First-principles data

formula	symmetry	system	functional	remark	result
Bi₂Pb₇	No. 162	-0.8% biaxial strain in the (0001) plane	r2SCAN+SOC	doubtful: the k-mesh, or the interpolation on it, may be too coarse	density of states N(E) averaged over approximately E_F ± 0.2 eV 0.644 states/eV per atom; ΔE vs. the undeformed cell 0.770 meV atom⁻¹; mean in-plane stress σ_∥ (positive = tensile) -0.496 GPa
Hf4Co2Cu	R-3m	+2.4% uniaxial strain along [0001]	SCAN	-	density of states N(E) averaged over approximately E_F ± 0.2 eV 0.895 states/eV per atom
Al₂Mo₅C₂N	No. 166	-	WC	-	density of states N(E) averaged over approximately E_F ± 0.2 eV 0.823 states/eV per atom
SnGe₂S₄Te₂	No. 8	-	MS-PBEl	-	density of states N(E) averaged over approximately E_F ± 0.2 eV 0.193 states/eV per atom
V₃TaTi₂C₄	No. 164	-	WC	-	density of states N(E) averaged over approximately E_F ± 0.2 eV 0.528 states/eV per atom; spin polarization near the Fermi level 6.80 %; largest atomic spin magnetic moment 0.586 μ_B
ordered Mg₀.₅Zn₀.₅MoP₂	No. 164	-	GGA-PBEsol	-	density of states N(E) averaged over approximately E_F ± 0.2 eV 0.240 states/eV per atom
titanium diselenide	No. 160	at 0.5 GPa	r2SCAN+D3(BJ)	-	density of states N(E) averaged over approximately E_F ± 0.2 eV 0.533 states/eV per atom; mean carrier speed at the Fermi energy 1.445 10⁵ m/s
TiWB2	Amm2	-	v2-sregTM	-	density of states N(E) averaged over approximately E_F ± 0.2 eV 0.209 states/eV per atom